Calculations on Ge5 Nb2 Si1 Ta1 in C2 with DFT-r2SCAN yield a minimum first-shell coordination distance d$_{min}$ of Nb of 2.640 Å and a d$_{max}$ from Nb to its first coordination shell of 2.894 Å. Calculations on Nb1 Te4 Ti2 in C2/m with DFT-PBEsol yield a minimum first-shell coordination distance d$_{min}$ of Nb of 2.757 Å and a d$_{max}$ from Nb to its first coordination shell of 3.166 Å. With DFT-r2SCAN, we obtain for Ba1 Nb4 O12 Sr1 in P2/m a minimum first-shell coordination distance d$_{min}$ of Nb of 1.869 Å and a d$_{max}$ from Nb to its first coordination shell of 2.234 Å. With DFT-r2SCAN, we obtain for NbP2 in C2/m a minimum first-shell coordination distance d$_{min}$ of Nb of 2.581 Å and a d$_{max}$ from Nb to its first coordination shell of 3.293 Å. With DFT-HSE06, we obtain for fergusonite YNbO$_{4}$ a minimum first-shell coordination distance d$_{min}$ of Nb of 1.842 Å and a d$_{max}$ from Nb to its first coordination shell of 1.912 Å. With DFT-r2SCAN, we obtain for ScNb2O6 in P21 a minimum first-shell coordination distance d$_{min}$ of Nb of 1.928 Å and a d$_{max}$ from Nb to its first coordination shell of 2.085 Å. Calculations on B8 Nb1 V7 in C2 with DFT-r2SCAN yield a minimum first-shell coordination distance d$_{min}$ of Nb of 2.279 Å and a d$_{max}$ from Nb to its first coordination shell of 2.388 Å. With DFT-r2SCAN, we obtain for HfNb2MoC4 in C2/m a minimum first-shell coordination distance d$_{min}$ of Nb of 2.196 Å and a d$_{max}$ from Nb to its first coordination shell of 2.280 Å. With DFT-r2SCAN, we obtain for Nb4Co3Ni3Cu2 in Pm a minimum first-shell coordination distance d$_{min}$ of Nb of 2.702 Å and a d$_{max}$ from Nb to its first coordination shell of 2.967 Å. Calculations on Nb1 S6 Sn2 in C2/m with r²SCAN+D3(BJ) yield a minimum first-shell coordination distance d$_{min}$ of Nb of 2.470 Å and a d$_{max}$ from Nb to its first coordination shell of 2.499 Å.